Within PBEsol ΔSCF on r2SCAN+rVV10 geometries, a C atom (in C4H10Ga; bonded to 3 H and C; one of 2 alike) of reacted GaEt3 (split into C4H10FGa (with F from the slab, with no bond to the surface) and C2H5 (on Si)) on F–Si(100)(2×1) with one Si–F bond per dimer atom (surface coverage 0.85 nm⁻²) (remark: its lab check passed, but had no case like this; other products may be lower) is found to have a core-level C 1s binding energy (from the vacuum level of the adsorbate-free surface, calibrated to one measured line) of 290.51 eV. A C atom (in a molecule with no bond to the surface; bonded to 2 H and 2 C) of intact adsorbed Si(nPr)Cl3 on SiO$_{2}$ (amorphous, 4.1 surface OH per nm²) (surface coverage 0.69 nm⁻²) was studied in PBEsol ΔSCF on r2SCAN+rVV10 geometries (remark: its lab check passed, but had no case like this; one small patch, and a learned potential made the glass; the surface is metastable, as it has a lower form), where its core-level C 1s binding energy (from the vacuum level of the adsorbate-free surface, calibrated to one measured line) equals 290.17 eV. Within PBEsol ΔSCF on r2SCAN+rVV10 geometries, a C atom (in C10H24MoN3; bonded to 3 H and C; 3.7 Å above the adsorbate-free surface's top heavy atom; one of 3 alike) of the adsorbed product of the step O-H* + Mo(NtBu)2(NMe2)2 → O-Mo(NtBu)2(NMe2)* + HNMe2 on hydroxylated monoclinic HfO2(-111), with 2.3 terminal OH and 2.3 bridging OH per nm² (coverage 0.76 per nm²) (remark: its lab check passed, but had no case like this; the product may have lower forms) is found to have a core-level C 1s binding energy (from the vacuum level of the adsorbate-free surface, calibrated to one measured line) of 290.15 eV. A C atom (in CH3; bonded to 3 H, and to Al and 2 Ni of the surface) of reacted InMe3 (split into C2H6In (on Al and Ni) and CH3 (on Al and Ni)) on clean NiAl(110) surface (surface coverage 1.08 nm⁻²) was studied in PBEsol ΔSCF on r2SCAN+rVV10 geometries (remark: its lab check passed, but had no case like this; other products may be lower), where its core-level C 1s binding energy (from the Fermi level, calibrated to one measured line) equals 284.16 eV. Within PBEsol ΔSCF on r2SCAN+rVV10 geometries, a C atom (in CH3OS; bonded to 3 H and S) of reacted MeSO3H (split into CH3OS (on Mo), O (on Mo) and OH (on Mo)) on clean Mo(110) (surface coverage 0.89 nm⁻²) (remark: its lab check passed, but had no case like this; other products may be lower) is found to have a core-level C 1s binding energy (from the Fermi level, calibrated to one measured line) of 284.96 eV. A C atom (bonded to O, and to Ru of the surface) of intact adsorbed CO on ruthenium (0001) bearing a complete H adlayer in the fcc positions (surface coverage 0.99 nm⁻²) was studied in r2SCAN ΔSCF on r2SCAN+rVV10 geometries, where its core-level C 1s binding energy (from the Fermi level, calibrated to one measured line) equals 286.08 eV. A C atom (bonded to 3 H and N; one of 2 alike) of intact adsorbed HNMe2 on Al$_{2}$O$_{3}$ (amorphous, 7.2 surface OH per nm²) (surface coverage 0.90 nm⁻²) was studied in PBEsol ΔSCF on r2SCAN+rVV10 geometries (remark: one small patch, and a learned potential made the glass; the surface is metastable, as it has a lower form), where its core-level C 1s binding energy (from the vacuum level of the adsorbate-free surface, calibrated to one measured line) equals 291.35 eV. A C atom (in CHO; bonded to H and O, and to Ir of the surface) of reacted HCHO (split into CHO (on Ir) and H (on Ir)) on clean Ir(111) (surface coverage 0.98 nm⁻²) was studied in RPBE ΔSCF on r2SCAN+rVV10 geometries (remark: other products may be lower), where its core-level C 1s binding energy (from the Fermi level, calibrated to one measured line) equals 285.12 eV. A C atom (in CO; bonded to O, and to Ru of the surface; one of 2 alike) of reacted dicobalt hexacarbonyl tert-butylacetylene (split into C10H9Co2O4 (on Al and Ru), 2 × CO (on Ru) and H (on Ru)) on clean RuAl(110) surface (surface coverage 1.00 nm⁻²) was studied in r2SCAN ΔSCF on r2SCAN+rVV10 geometries (remark: its lab check passed, but had no case like this; other products may be lower), where its core-level C 1s binding energy (from the Fermi level, calibrated to one measured line) equals 285.70 eV. A C atom (bonded to H, C and S, and to Si of the surface; one of 2 alike) of intact adsorbed thiophene on bare CoSi2(111), ending in a Si-Co-Si trilayer (coverage 0.91 per nm²) was studied in r2SCAN ΔSCF on r2SCAN+rVV10 geometries (remark: its lab check passed, but had no case like this), where its core-level C 1s binding energy (from the Fermi level, calibrated to one measured line) equals 284.50 eV.